Task: estimate the r2SCAN on HSE06 geometries result for a complex of Hf-site Ti and Si-site P in tetragonal HfSiO₄ in I4₁/amd, tetragonal (charge -3, spin 1, about C1 symmetry, nucleus: O with 1 Si at 1.60 Å, 1 Ti at 2.10 Å and 1 Hf at 2.13 Å, 2.1 Å from the atom with the most spin).
Answer: nuclear quadrupole coupling constant of ¹⁷O -2.56 MHz and net unpaired spin inside the atomic Voronoi polyhedron 0.042 electrons